Calculated properties

According to PBEsol, VRuAs (space group F-43m) has a bulk elastic modulus of 202 GPa. According to PET-OMat-S (machine-learned potential), Ta3W5 (space group Cmmm) has a bulk elastic modulus of 253 GPa. At the PET-OMat-S (machine-learned potential) level, TiAgSn (space group F-43m) (remark: not the ground state) shows a bulk elastic modulus of 80 GPa. At the PET-OMAD-S (machine-learned potential) level, VWGe2Si2 (space group P4mm) shows a bulk elastic modulus of 176 GPa. At the PBEsol level, ZrTe (space group Fm-3m) shows a bulk elastic modulus of 96 GPa. According to PET-MAD-S 1.6 (machine-learned potential), CaAs2O6 (space group C2/m) has a bulk elastic modulus of 35 GPa. According to PET-MAD-S 1.6 (machine-learned potential), In4Al3N7 (space group R3m) has a bulk elastic modulus of 163 GPa. According to AM05, Ca2SiGeO6 (space group Fm-3m) has a bulk elastic modulus of 212 GPa. According to PBEsol, Co4CuAgAl4 (space group Pm) has a bulk elastic modulus of 146 GPa. At the PBEsol level, Ba4SbAs3O14 (space group C2/m) shows a bulk elastic modulus of 137 GPa. According to MACE-MPA-0 (machine-learned potential), AlLa2Y (space group P4mm) has a bulk elastic modulus of 39 GPa. According to PBEsol, LiRuSb2O6 (space group R3) has a bulk elastic modulus of 73 GPa. According to MACE-MPA-0 (machine-learned potential), Sr4OSe3 (space group Pmmm) has a bulk elastic modulus of 47 GPa. According to PET-OMAD-S (machine-learned potential), TaNb2C3 (space group P-62c) has a bulk elastic modulus of 268 GPa. At the PBEsol level, Ca3ZnAl3Cd2 (space group P-62m) shows a bulk elastic modulus of 51 GPa. According to r²SCAN, AlIn2GaO4F4 (space group Cm) has a bulk elastic modulus of 126 GPa.